DFT results

Ag5Bi2O6 (P-31m), Mn substituting for Ag (3-fold site), 1 in 15 by DFT (r2SCAN) (remark: doubtful: two programs disagree under PBEsol) => largest on-site spin moment 2.371 μB
Cs3F2Cl (#164) by DFT (r2SCAN) (remark: doubtful) => directionally averaged hole effective mass (harmonic mean) 4.280 m₀
ordered In0.5Ga0.5P0.75As0.25 (#156), (11-20) surface, 10.1 Å slab by DFT (r2SCAN) => ionization potential (IP) 5.35 eV
Zn3AsCl3 (#6), Ge substituting for As (Ge_As), sublattice concentration 1/4 by DFT (LDA) (remark: doubtful) => computed largest spacing between adjacent energy levels near the Fermi level 0.545 eV
Bi4As3 (R-3m), Sb substituting for Bi (3-fold site), 1 in 16 by DFT (r2SCAN) (remark: doubtful: the cells may differ in a second way, such as a distortion that only some of them made, so their differences needn't come from the stated change) => lattice constant a 4.047 Å, lattice parameter c 42.85 Å, average bond length at the dopant site (3 nearest neighbors) 2.677 Å, relative change in volume per atom 3.483 %
Ir5Co (#189), (10-10) surface, 16.1 Å slab by DFT (PBEsol) (remark: not the ground state) => surface energy per unit area 3.32 J m⁻²
TiTa2Ge6 (#21), (001) surface, 20.2 Å slab by DFT (r2SCAN) => surface energy per unit area 2.02 J m⁻²
TiW7 (#229), Zr substituting for Ti (Zr_Ti), sublattice concentration 1/4 by DFT (r2SCAN) => lattice constant a 6.345 Å, average bond length at the dopant site (8 nearest neighbors) 2.780 Å, relative change in volume per atom 0.917 %
MgZrAg (#129), (101) surface, 12.6 Å slab by r2SCAN+SOC => work function φ 3.42 eV
Rb2VBr6 (#225) by DFT (PBEsol) => lattice constant a 10.30 Å
D019 Fe3Ga (P63/mmc), Na substituting for Ga, 1 in 6 by DFT (r2SCAN) => near-Fermi-level density of states (DOS, window half-width ≈ 0.4 eV) 0.641 states/eV per atom, spin polarization P close to the Fermi level -47.02 %, net spin magnetization integrated over the cell 45.74 μB, largest on-site spin moment 2.708 μB
BaVS3 (#36), (010) surface, 11.4 Å slab by HSEsol (remark: doubtful: this k-mesh is coarse for a metal) => work function φ 3.94 eV
Fe5Al6 (Immm) by DFT (PBEsol) => lattice constant a 3.980 Å, b-axis length 5.862 Å, lattice parameter c 11.82 Å, theoretical density 5.311 g/cm³, mean nearest-neighbour distance 2.427 Å, average bond length from Fe to its 8 closest atoms 2.491 Å
In3Sn (#123), neutral missing Sn atom (v_Sn), indium-rich, 32 atoms/cell by DFT (PBEsol) (remark: doubtful) => defect formation energy 0.43 eV
SmRuGe (#129) by DFT (PBEsol) => magnetization M 2.00 Bohr magnetons per atom
ordered Ga0.6Al0.4P0.6Sb0.4 (#44), (100) surface, 8.1 Å slab by optPBE-vdW => computed minimum vertical band gap 1.050 eV
NaAgIn2Te4 (#121), (100) surface, 9.6 Å slab by DFT (r2SCAN) => EA 4.05 eV
In2Al4N3P3 (#1), Cd substituting for In (Cd_In) (site 1 of 2), sublattice concentration 1/4 by DFT (LDA) (remark: doubtful: it includes the strain energy of another functional's geometry) => substitution energy -0.07 eV
HfZr2Cu (#123), (110) surface, 11.1 Å slab by hybrid DFT (HSE06) => near-Fermi-level density of states (DOS, window half-width ≈ 0.2 eV) 0.920 states/eV per atom
YNiAu (P21/c), (001) surface, 13.7 Å film by DFT (r2SCAN) => mean nearest-neighbour distance 2.562 Å, slab thickness between the outermost nuclei 12.91 Å, minimum interatomic distance 2.296 Å
Sc6Au5Ag, (010)-oriented film, ~7 Å slab cut parallel to {110} of the cubic parent structure, with Pd occupying the outermost Au sites by DFT (r2SCAN) => work function φ 3.45 eV
Sc3Sb2Te (#12), As substituting for Sb (As_Sb), sublattice concentration 1/10 by hybrid DFT (HSE06) => near-Fermi-level density of states (DOS, window half-width ≈ 0.4 eV) 0.314 states/eV per atom
Y3PdAl5 (#157), neutral antisite Y on the Al sublattice (Y_Al) (9-fold site), supercell size: 27 atoms, reference: pure elements by hybrid DFT (HSE06) (remark: doubtful: it includes the strain energy of another functional's geometry) => defect formation energy 3.42 eV
Ru2AuAl3 (#123) by DFT (PBEsol) => stiffness matrix element C33 326.6 GPa, stiffness matrix element C44 91.04 GPa, VRH Poisson's ratio 0.285, polycrystalline longitudinal sound velocity 5.785 km s⁻¹, shear sound speed (polycrystalline) 3.173 km s⁻¹, ΘD (elastic) 437.9 K